Computed values

| compound | space group | case | functional | remark | result |
|---|---|---|---|---|---|
| Sn$_2$IrCa | Cmcm | shear strain of +1.5% between the [010] and [001] directions | r²SCAN | - | density of states within about 0.2 eV of the Fermi energy 0.349 states/eV per atom; E$_{strain}$ 0.724 meV per atom; shear stress 0.687 GPa |
| NiAs-type ZrTe | - | - | PBEsol | - | density of states within about 0.2 eV of the Fermi energy 0.328 states/eV per atom; Hill-averaged shear modulus G$_H$ 66.04 GPa; E$_{VRH}$ 163.8 GPa; structural energy difference relative to the P-6m2 form 53.37 meV per atom; Poisson's ratio from the Hill-averaged bulk and shear moduli 0.240; v$_L$ (polycrystal) 4.965 km/s |
| TlCr | Fd-3m | - | HSE06 | - | density of states within about 0.2 eV of the Fermi energy 0.369 states/eV per atom; highest spin moment of any atom 4.417 Bohr magnetons |
| PtEuAs$_2$ | Cmcm | - | r²SCAN | - | density of states within about 0.2 eV of the Fermi energy 0.624 states/eV per atom; spin polarisation of the electronic states near the Fermi level 54.30 %; highest spin moment of any atom 6.462 Bohr magnetons |
| TiKCs$_2$F$_6$ | Fm-3m | - | PBEsol | doubtful: the cells may be in different spin or electronic states, so their differences needn't come from the stated change | density of states within about 0.2 eV of the Fermi energy 0.819 states/eV per atom |
| NiPd$_2$Si$_4$ | C2/m | -1.6% [100] uniaxial strain | PBEsol | doubtful: it relaxed to a cell whose proportions differ from the given one's by over 8% | density of states within about 0.2 eV of the Fermi energy 0.334 states/eV per atom; E$_{strain}$ 0.948 meV per atom; uniaxial normal stress (compression negative) -1.520 GPa |
| Hf5Ga2B3 | R-3m | - | PBEsol | - | density of states within about 0.2 eV of the Fermi energy 0.573 states/eV per atom |
| Sn$_2$TiGa$_3$N$_2$ | P3m1 | lattice parameters set to Sc$_3$TiSn$_2$N$_2$ values | PBEsol | - | density of states within about 0.2 eV of the Fermi energy 0.335 states/eV per atom |
| Ti$_3$HfC$_3$Si | R3m | -0.5% [0001] uniaxial strain | PBEsol | - | density of states within about 0.2 eV of the Fermi energy 0.274 states/eV per atom; E$_{strain}$ 0.281 meV per atom; uniaxial normal stress (compression negative) -1.570 GPa |
| Ni$_2$Pb$_3$O$_5$ | Cmmm | - | r²SCAN | - | density of states within about 0.2 eV of the Fermi energy 0.320 states/eV per atom; highest spin moment of any atom 0.296 Bohr magnetons |
| AuAgPt$_6$ | P4/mmm | +3% biaxial strain in (001), no Poisson relaxation | r²SCAN | - | density of states within about 0.2 eV of the Fermi energy 0.943 states/eV per atom; direction-averaged in-plane stress σ$_{ip}$ (positive for tension) 12.12 GPa |
| CaPdS2O | Cmcm | - | rVV10 | - | density of states within about 0.2 eV of the Fermi energy 0.477 states/eV per atom |
| Ti2Ta3V3 | Immm | on the lattice of Ti2Ta3Nb3 | r²SCAN | - | density of states within about 0.2 eV of the Fermi energy 1.564 states/eV per atom |
| CuFeTi$_2$ | P4/mmm | - | r²SCAN | - | density of states within about 0.2 eV of the Fermi energy 0.876 states/eV per atom; mean carrier speed at the Fermi energy 2.670 10⁵ m/s; Hill-averaged shear modulus G$_H$ 60.60 GPa; E$_{VRH}$ 162.6 GPa; C11 269.2 GPa; C12 117.9 GPa |
| CoFeAs | P-62m | - | TM | - | density of states within about 0.2 eV of the Fermi energy 0.554 states/eV per atom; spin polarisation of the electronic states near the Fermi level -64.31 %; highest spin moment of any atom 2.053 Bohr magnetons |
| Hf$_4$Ta$_3$ | I4/mmm | - | r²SCAN | - | density of states within about 0.2 eV of the Fermi energy 1.616 states/eV per atom; Hill-averaged shear modulus G$_H$ 40.01 GPa; E$_{VRH}$ 108.7 GPa; C11 165.7 GPa; C12 126.4 GPa; C13 103.8 GPa |